Computed values

| Crystal | Case | Method | Remark | Result |
|---|---|---|---|---|
| gaseous TeH(OMe) | name: hydrido(methoxo)tellurium | binary-encounter-Bethe (BEB) theory on G0W0 levels//ωB97X-D3(BJ) | this method missed its lab check | peak total electron-impact ionization cross section 10.5 Å² |
| gaseous SiCl3(OSiH3) | name: trichloro(siloxy)silane | binary-encounter-Bethe (BEB) theory on Hartree-Fock orbitals with an ωB97M-V threshold | this method missed its lab check | peak total electron-impact ionization cross section 16.2 Å² |
| gaseous Cu(NH2)(acac) | name: (acetylacetonato)(amido)copper | binary-encounter-Bethe (BEB) theory on G0W0 levels//ωB97X-D3(BJ) | not checked against measurements | peak total electron-impact ionization cross section 21.6 Å²; electron energy at the peak of the ionization cross section 89 eV |
| gaseous SO2Cl2 | name: sulfuryl chloride | binary-encounter-Bethe (BEB) theory on G0W0 levels//ωB97X-D3(BJ) | this method missed its lab check | peak total electron-impact ionization cross section 11.5 Å² |
| gaseous TaCl4(NHtBu) | name: (tert-butylamido)tetrachlorotantalum | binary-encounter-Bethe (BEB) theory on G0W0 levels//ωB97X-D3(BJ) | not checked against measurements | peak total electron-impact ionization cross section 32.0 Å²; electron energy at the peak of the ionization cross section 71 eV |
| gaseous SnEt3Cl | name: chlorotriethyltin | binary-encounter-Bethe (BEB) theory on Hartree-Fock orbitals with an ωB97M-V threshold | this method missed its lab check | peak total electron-impact ionization cross section 23.7 Å² |
| gaseous n-Si4H10 | name: tetrasilane | binary-encounter-Bethe (BEB) theory on G0W0 levels//ωB97X-D3(BJ) | this method missed its lab check | peak total electron-impact ionization cross section 18.4 Å² |
| gaseous YBr | name: yttrium monobromide | binary-encounter-Bethe (BEB) theory on G0W0 levels//ωB97X-D3(BJ) | not checked against measurements | peak total electron-impact ionization cross section 11.1 Å²; electron energy at the peak of the ionization cross section 48 eV |
| gaseous InH2(NH2) | name: amidodihydridoindium | binary-encounter-Bethe (BEB) theory on Hartree-Fock orbitals with an ωB97M-V threshold | this method missed its lab check | peak total electron-impact ionization cross section 7.61 Å² |
| gaseous SiF2(OSiMe3) | name: difluoro(trimethylsiloxo)silicon | binary-encounter-Bethe (BEB) theory on Hartree-Fock orbitals with an ωB97M-V threshold | this method missed its lab check | peak total electron-impact ionization cross section 16.3 Å² |
| gaseous SbS | name: antimony monosulfide | binary-encounter-Bethe (BEB) theory on Hartree-Fock orbitals with an ωB97M-V threshold | this method missed its lab check | peak total electron-impact ionization cross section 8.79 Å² |
| gaseous BCl2Br | name: bromodichloroborane | binary-encounter-Bethe (BEB) theory on Hartree-Fock orbitals with an ωB97M-V threshold | this method missed its lab check | peak total electron-impact ionization cross section 11.2 Å² |